First-principles data

Crystal	System	Functional	Remark	Result
non-crystalline InGaZnO₄	reaction In-O + HCl → In-Cl + H-O of one molecule with one In-O bond, representative site with a 2.2 Å In–O bond, target In bound to 5 O, leaving O bound to 2 Zn and 2 In inclined at 103°, 104° and 105° to the bond, pristine site without the molecule	r2SCAN+rVV10	a learned potential made the glass	Bader charge of the attacked In 1.90 e; Bader charge of the leaving O -1.26 e
non-crystalline In₂O₃	reaction In-O + HBr → In-Br + H-O of one molecule with one In-O bond, after reaction at one 2.06 Å bond chosen for a low-lying TS, a site with 5 O neighbors on the attacked In and 3 In on the leaving O, at 119° and 122° to the bond	r2SCAN+rVV10	a learned potential made the glass; other bonds change too; the molecule falls apart with no barrier; the attacked bond doesn't fully break	Bader charge of the attacked In 1.95 e; Bader charge of the leaving O -1.32 e; Bader charge of the molecule's Br -0.61 e; Bader charge of the transferred H 0.64 e